First-principles data

a fit to the RPA's screening (on r²SCAN's bands) predicts that spinel Sc2ZnS4 has an inverse screening length of 1.29 Å⁻¹.